Simulation summary

formula & symmetry & case & functional & remark & result \\
\hline
Mg$_{3}$FeF$_{8}$ (magnesium iron fluoride) & Cmmm & neutral fluorine vacancy (VF) (site 2 of 3), 24-atom cell & DFT-PBEsol & - & net spin moment of the cell 7.073 μB; largest spin moment on one atom 3.308 μB \\
β-Si$_{3}$N$_{4}$ & - & substitutional gallium on the silicon site (GaSi), 1 in 12 & PBE+D3 & doubtful: the moment doesn't fit the electron count, so bands are partly filled on this k-mesh & net spin moment of the cell 0.699 μB; largest spin moment on one atom 0.100 μB \\
Mg$_{4}$SiGe & P4/mmm & substitutional bismuth on the magnesium site (BiMg), 1 in 16 & PBE0 & doubtful & net spin moment of the cell 0.496 μB; largest spin moment on one atom 0.134 μB \\
pyrochlore Cd$_{2}$Sb$_{2}$O$_{7}$ & - & neutral antimony vacancy (VSb), 44-atom cell & DFT (r2SCAN) & - & net spin moment of the cell 5 μB; largest spin moment on one atom 0.762 μB \\
Hf$_{3}$TiS$_{4}$Se$_{4}$ & P3m1 & neutral selenium vacancy (VSe) (site 3 of 4), 48-atom cell & PBE+D3(BJ) & - & net spin moment of the cell 1.999 μB; largest spin moment on one atom 0.464 μB \\
Li$_{2}$TaSbO$_{6}$ & R3 & neutral antimony vacancy (VSb), 40-atom cell & PW91 & - & net spin moment of the cell 5 μB; largest spin moment on one atom 0.925 μB \\
ZnGa2O4 & I41/amd & Mn substituting for Zn, 1 in 4 & DFT-PBEsol & - & net spin moment of the cell 5.001 μB; largest spin moment on one atom 4.357 μB \\
MnPtSb & F-43m & neutral Sb-on-Mn antisite, 24-atom cell & DFT-PBE & - & net spin moment of the cell 28.61 μB; largest spin moment on one atom 3.895 μB \\
Mo$_{2}$SSe$_{3}$ & Imm2 & neutral molybdenum vacancy (VMo) (next to 4 S and 2 Se), 24-atom cell & DFT (LDA) & doubtful: the moment doesn't fit the electron count, so bands are partly filled on this k-mesh & net spin moment of the cell 1.3 μB; largest spin moment on one atom 0.251 μB \\
Bi$_{3}$SbSe$_{3}$Te$_{3}$ & - & substitutional arsenic on the selenium site (AsSe) (next to 3 Bi) in a sheet, 1 in 6 & DFT (r2SCAN) & doubtful: the moment doesn't fit the electron count, so bands are partly filled on this k-mesh & net spin moment of the cell 0.778 μB; largest spin moment on one atom 0.122 μB \\
BaSr$_{2}$Ti$_{3}$O$_{9}$ (barium strontium titanium oxide) & P$\bar{3}$m1 & substitutional vanadium on the titanium site (site 2 of 2), 1 in 6 & DFT-PBEsol & doubtful & net spin moment of the cell 0.500 μB; largest spin moment on one atom 0.334 μB \\
SbPbBiO$_{6}$ & P312 & neutral antimony interstitial ($\mathrm{Sb_{i}}$), 27-atom cell & rSCAN & doubtful & net spin moment of the cell 0.000 μB; largest spin moment on one atom 0.000 μB \\
Ni2SbPS6 & P31m & Cu substituting for Ni, 25% Cu & DFT (r2SCAN) & doubtful: the moment doesn't fit the electron count, so bands are partly filled on this k-mesh & net spin moment of the cell 3.875 μB; largest spin moment on one atom 0.894 μB \\
Ga3AlN4 & P3m1 & neutral N vacancy (site 2 of 4), under +3% of biaxial strain in the (0001) plane, 32-atom cell & hybrid DFT (HSE06) & doubtful & net spin moment of the cell 0.500 μB; largest spin moment on one atom 0.027 μB \\
KLaTi2O6 & P4/mmm & neutral Ti vacancy, 40-atom cell & DFT (r2SCAN) & doubtful & net spin moment of the cell 4 μB \\
RbLiS (rubidium lithium sulfide) & P4/nmm & substitutional antimony on the sulfur site (SbS), 1 in 8 & DFT-PBEsol & - & net spin moment of the cell 1 μB; largest spin moment on one atom 0.265 μB \\
Li$_{2}$HfMoO$_{6}$ (lithium hafnium molybdenum oxide) & R3 & neutral fluorine in an interstitial position ($\mathrm{F_{i}}$), 40-atom cell & DFT-PBEsol & - & net spin moment of the cell 1 μB; largest spin moment on one atom 0.394 μB \\
CsRbLiInCl6 & F-43m & Cd substituting for In, 1 in 4 & DFT-PBE & doubtful: the moment doesn't fit the electron count, so bands are partly filled on this k-mesh & net spin moment of the cell 0.501 μB; largest spin moment on one atom 0.053 μB \\
GeSi5N8 & I-4 & neutral Si vacancy (site 2 of 2), 28-atom cell & DFT-PBEsol & - & net spin moment of the cell 4 μB; largest spin moment on one atom 0.454 μB \\
AlGaCl6 & - & Pb substituting for Ga in a sheet, 1 in 4 & DFT-PBEsol & - & net spin moment of the cell 1 μB; largest spin moment on one atom 0.192 μB \\
laurite (RuS$_{2}$) & - & substitutional bromine on the sulfur site (BrS), 1 in 16 & r2SCAN+rVV10 & doubtful: the moment doesn't fit the electron count, so bands are partly filled on this k-mesh & net spin moment of the cell 0.531 μB; largest spin moment on one atom 0.181 μB \\
CdZnSeTe & R3m & neutral antisite cadmium on the tellurium sublattice (CdTe), 28-atom cell & DFT-PBEsol & doubtful: the moment doesn't fit the electron count, so bands are partly filled on this k-mesh & net spin moment of the cell 1.048 μB; largest spin moment on one atom 0.070 μB \\
Y$_{2}$CN$_{3}$Br & Cmmm & substitutional germanium on the nitrogen site (GeN) (next to 4 Y), 1 in 12 & DFT-PBE & - & net spin moment of the cell 0.999 μB; largest spin moment on one atom 0.196 μB \\
MgGeN2 & R-3m & Ag substituting for Mg, 1 in 7 & HSEsol & doubtful & net spin moment of the cell 0.250 μB; largest spin moment on one atom 0.061 μB \\
Na2Te & Fm-3m & neutral Li interstitial, 24-atom cell & DFT-PBEsol & doubtful & net spin moment of the cell 0.185 μB; largest spin moment on one atom 0.008 μB \\
cubic KTaO$_{3}$ & - & substitutional titanium on the tantalum site (TiTa), 1 in 8 & DFT-PBEsol & doubtful & net spin moment of the cell 0.005 μB; largest spin moment on one atom 0.000 μB \\
alpha-GdB$_{3}$O$_{6}$ & - & substitutional yttrium on the gadolinium site (YGd), 1 in 4 & LAK & - & net spin moment of the cell 21 μB; largest spin moment on one atom 6.706 μB \\
Tl$_{3}$Cl$_{2}$I & P$\bar{6}$m2 & neutral iodine vacancy (VI), 24-atom cell & hybrid DFT (HSE06) & doubtful & net spin moment of the cell 0.500 μB; largest spin moment on one atom 0.017 μB \\
Na$_{2}$PtH$_{6}$ (sodium platinum hydride) & Fm$\bar{3}$m & substitutional lead on the sodium site (PbNa), 1 in 8 & vdW-DF-C09 & doubtful & net spin moment of the cell 0.325 μB; largest spin moment on one atom 0.019 μB \\
SiC & P$\bar{6}$m2 & substitutional gallium on the silicon site (GaSi) (site 1 of 2), 1 in 18 & rev-vdW-DF2 & doubtful: the moment doesn't fit the electron count, so bands are partly filled on this k-mesh & net spin moment of the cell 0.705 μB; largest spin moment on one atom 0.042 μB \\
GaAlO$_{3}$ (gallium aluminum oxide) & R$\bar{3}$ & substitutional lead on the gallium site (PbGa), 1 in 8 & DFT-PBEsol & - & net spin moment of the cell 0.925 μB; largest spin moment on one atom 0.246 μB \\
vacancy-ordered double perovskite rubidium hexachloroplatinate & - & Ba substituting for Rb (Ba_Rb), 1 in 8 & DFT-PBE & doubtful & net spin moment of the cell 0.000 μB; largest spin moment on one atom 0.000 μB \\